Calculated properties

We ran r²SCAN on the Si$_\text{i}$ defect in zinc-blende ZnSe (remark: the spin is unsure; a lower state may be missing) and found that its number of unpaired electrons in the +2 charge state is 0.0, its number of unpaired electrons in the +1 charge state is 1, its number of unpaired electrons in the 0 charge state is 0.0, its number of unpaired electrons in the -1 charge state is 1, its Si local moment for q = +1 (PAW sphere) is 0.16 Bohr magnetons and its Si local moment for q = -1 (PAW sphere) is 0.16 Bohr magnetons. When Si on Al's site in zinc-blende AlAs (F-43m) is calculated with r²SCAN, the number of unpaired electrons in the +1 charge state is 0.0 and the number of unpaired electrons in the 0 charge state is 1. When the B$_\text{Ga}$ defect in α-Ga$_{2}$O$_{3}$ (R$\bar{3}$c) is calculated with r²SCAN, the number of unpaired electrons in the +4 charge state is 0.0, the number of unpaired electrons in the +3 charge state is 1, the number of unpaired electrons in the +2 charge state is 0.0, the number of unpaired electrons in the +1 charge state is 1 and the number of unpaired electrons in the 0 charge state is 0.0. We ran r²SCAN on Na on Ga's site in GaAl7N8 (Cm) (an ordered alloy) and found that its number of unpaired electrons in the -1 charge state is 1 and its number of unpaired electrons in the -2 charge state is 0.0. When the Cr$_\text{Al}$ defect in CuAu-I Ga$_{0.5}$Al$_{0.5}$As (alloy with an ordered atomic arrangement) is calculated with r²SCAN, the number of unpaired electrons in the +1 charge state is 2, the number of unpaired electrons in the 0 charge state is 3, the number of unpaired electrons in the -1 charge state is 4, the number of unpaired electrons in the -2 charge state is 5, the Cr local moment for q = +1 (PAW sphere) is 2.61 Bohr magnetons and the Cr local moment for q = 0 (PAW sphere) is 2.93 Bohr magnetons. We ran r²SCAN on the Ru$_\text{Hf}$ defect in HfO$_{2}$ (Pca2$_{1}$) (remark: the spin is unsure) and found that its number of unpaired electrons in the +4 charge state is 0.0, its number of unpaired electrons in the +3 charge state is 1, its number of unpaired electrons in the +2 charge state is 2, its number of unpaired electrons in the +1 charge state is 3, its number of unpaired electrons in the 0 charge state is 2 and its number of unpaired electrons in the -1 charge state is 1. When the N$_\text{Te}$ defect in 2H-MoTe$_{2}$ (P6$_{3}$/mmc) is calculated with r²SCAN+rVV10, the number of unpaired electrons in the 0 charge state is 1, the number of unpaired electrons in the -1 charge state is 0.0 and the N local moment for q = 0 (PAW sphere) is 0.10 Bohr magnetons. When the P$_\text{Ti}$ defect in tetragonal PbTiO$_{3}$ is calculated with r²SCAN, the number of unpaired electrons in the +1 charge state is 0.0, the number of unpaired electrons in the 0 charge state is 1 and the number of unpaired electrons in the -1 charge state is 0.0. We ran r²SCAN on the F$_\text{O}$ defect in Pb$_{2}$ZrTiO$_{6}$ (R3m) (site 9b, coordination 1 Ti + 1 Zr, d$_{avg}$ = 2.05 Å) and found that its number of unpaired electrons in the +1 charge state is 0.0 and its number of unpaired electrons in the 0 charge state is 1. When the Ru$_\text{W}$ defect in 2H-WS$_{2}$ (P6$_{3}$/mmc) is calculated with r²SCAN+rVV10 (remark: the spin is unsure), the number of unpaired electrons in the +1 charge state is 1, the number of unpaired electrons in the 0 charge state is 0.0 and the Ru local moment for q = +1 (PAW sphere) is 0.30 Bohr magnetons. We ran r²SCAN+rVV10 on the Ta$_\text{i}$ defect in ZB InAs (remark: the spin is unsure; a lower state may be missing) and found that its number of unpaired electrons in the +4 charge state is 1, its number of unpaired electrons in the +3 charge state is 0.0 and its Ta local moment for q = +4 (PAW sphere) is 0.41 Bohr magnetons. We ran r²SCAN on the Ga$_\text{Ce}$ defect in ceria (CeO$_{2}$) (Fm$\bar{3}$m) and found that its number of unpaired electrons in the +3 charge state is 0.0, its number of unpaired electrons in the +2 charge state is 1, its number of unpaired electrons in the +1 charge state is 0.0, its number of unpaired electrons in the -1 charge state is 0.0 and its Ga local moment for q = +2 (PAW sphere) is -0.01 Bohr magnetons.